Co at the Σ5 (210)[001] symmetric tilt grain boundary in fcc Cu, number of solute atoms per unit GB area = 1.17 nm⁻² by RPBE (remark: the same calculation in r2SCAN missed its lab check; the solute's site lies off the boundary plane) -> strongest-binding-site segregation energy, relative to the most stable site in bulk Cu (negative if bound) 0.07 eV